First-principles data

wz-Al$_{0.67}$Sc$_{0.33}$N with a cation-site Y concentration of 16.7%, (0001) film at 0% biaxial strain, one quasi-random Al24Sc16Y8N48 cell
functional: PBEsol
remark: not checked against measurements
a-axis lattice constant: 3.413 angstrom
lattice constant c: 4.954 angstrom

MgPd$_{5}$P (P4/mmm, #123)
functional: r2SCAN
cell parameter a: 3.9072 angstrom
lattice parameter c: 6.9078 angstrom

rutile TiO2 with 1 Sc for Ti and 1 Ta for Ti in 8 formula units, lowest arrangement found, stress-free, space group P1, the ideal rutile cell's axes a ≤ b
functional: PBEsol
remark: not checked against measurements; functionals give different space groups
a-axis lattice constant: 4.643 angstrom
lattice parameter b: 4.643 angstrom
lattice parameter c: 2.988 angstrom
volume per f.u.: 32.20 Å^3
max(abs(α − 90°), abs(β − 90°), abs(γ − 90°)): 0.8 degrees

NaCl-type MgO–BeO superlattice with (111) orientation, 1 and 1 cation planes in turn, stress-free, space group R32, pseudocubic axes a ≤ b ≤ c
functional: PBEsol
remark: not checked against measurements; the rock-salt cell is probably only metastable; the structure is a saddle, not a minimum
a-axis lattice constant: 3.975 angstrom
lattice parameter b: 3.975 angstrom
lattice parameter c: 3.975 angstrom
volume per f.u.: 15.70 Å^3
max(abs(α − 90°), abs(β − 90°), abs(γ − 90°)): 0.5 degrees

Ta/N co-substituted anatase TiO$_{2}$ with 2 Ta on the Ti sublattice and 2 N on the O sublattice per 8 f.u., lowest arrangement found, stress-free, space group P2221, the ideal anatase cell's axes a ≤ b
functional: PBEsol
remark: not checked against measurements
a-axis lattice constant: 3.813 angstrom
lattice parameter b: 3.813 angstrom
lattice parameter c: 9.706 angstrom
volume per f.u.: 35.28 Å^3
max(abs(α − 90°), abs(β − 90°), abs(γ − 90°)): 0.1 degrees

wz-AlN with a cation-site Sc concentration of 41.7%, (0001) film at -2% biaxial strain, one quasi-random Al28Sc20N48 cell
functional: PBEsol
remark: not checked against measurements
a-axis lattice constant: 3.252 angstrom
lattice constant c: 5.095 angstrom

ZB AlN containing 16.7% ytterbium (cation basis), stress-free, one quasi-random Al40Yb8N48 cell
functional: PBEsol
remark: not checked against measurements
a-axis lattice constant: 4.500 angstrom

L11 PtCu
functional: RPBE
cell parameter a: 2.7568 angstrom
lattice parameter c: 13.0728 angstrom
measured: a = 2.7, c = 12.9 Å (L1_1 (rhombohedral, ordered))

(111)-stacked superlattice of perovskite-structured SrTiO$_{3}$ and BaZrO$_{3}$, 3 and 1 cation planes in turn, stress-free, space group R3, pseudocubic axes a ≤ b ≤ c
functional: r2SCAN+rVV10
remark: not checked against measurements
a-axis lattice constant: 3.974 angstrom
lattice parameter b: 3.975 angstrom
lattice parameter c: 3.975 angstrom
volume per f.u.: 62.80 Å^3
mean metal–anion–metal bridging angle between octahedra: 172.8 degrees
max(abs(α − 90°), abs(β − 90°), abs(γ − 90°)): 0.1 degrees

wurtzite AlN with Ca on 16.7% of the cation sites and Hf on 16.7% of the cation sites, (0001) film at +3% biaxial strain, one quasi-random Al32Ca8Hf8N48 cell
functional: LDA
remark: not checked against measurements
a-axis lattice constant: 3.376 angstrom
lattice constant c: 4.891 angstrom

anatase-type TiO$_{2}$ with Ti-site co-doping by 2 In and 2 Sb per 8 formula units, lowest arrangement found, stress-free, space group P2221, the ideal anatase cell's axes a ≤ b
functional: PBEsol
remark: not checked against measurements
a-axis lattice constant: 3.872 angstrom
lattice parameter b: 3.872 angstrom
lattice parameter c: 10.125 angstrom
volume per f.u.: 37.95 Å^3
max(abs(α − 90°), abs(β − 90°), abs(γ − 90°)): 0.1 degrees

TiO$_{2}$ in the rutile structure with Nd on 1 of the Ti sites and F on 1 of the O sites in 8 formula units, lowest arrangement found, stress-free, space group P1, the ideal rutile cell's axes a ≤ b
functional: LDA
remark: not checked against measurements; the rutile cell is partly reconstructed
a-axis lattice constant: 4.840 angstrom
lattice parameter b: 4.873 angstrom
lattice parameter c: 2.950 angstrom
volume per f.u.: 34.42 Å^3
max(abs(α − 90°), abs(β − 90°), abs(γ − 90°)): 8.4 degrees